Computed values

When triclinic CuNiF₅ in P1̄ is calculated with r2SCAN+U, the average QTAIM atomic volume of Cu is 10.2 Å3, the average QTAIM atomic volume of Ni is 7.1 Å3 and the average QTAIM atomic volume of F is 13.0 Å3.
When monoclinic CuAuBr₄ in C2/c is calculated with r2SCAN+rVV10, the average QTAIM atomic volume of Cu is 13.7 Å3, the average QTAIM atomic volume of Au is 21.5 Å3 and the average QTAIM atomic volume of Br is 32.2 Å3.